Computed values

TiMo$_3$S$_2$Se$_6$ in Cm, As$_{S}$ defect (next to 3 Mo), 1-in-4 replacement
functional: HSE12s
electronic density of states near the Fermi level (within about 0.4 eV): 0.277 states/eV per atom

Mg$_3$Zr$_2$Ga$_3$ in Pmmm, Cd$_{Mg}$ defect (site 1 of 3), 1-in-12 replacement
functional: r2SCAN-L
electronic density of states near the Fermi level (within about 0.4 eV): 0.343 states/eV per atom

Hf$_2$Zr$_5$C$_3$N$_4$ in Cm, neutral C$_{N}$ defect (site 3 of 4), supercell of 42 atoms
functional: HISS
electronic density of states near the Fermi level (within about 0.4 eV): 0.175 states/eV per atom

IrO2 in Pa-3, H substituting for O, 12.5% H
functional: WC
electronic density of states near the Fermi level (within about 0.4 eV): 0.519 states/eV per atom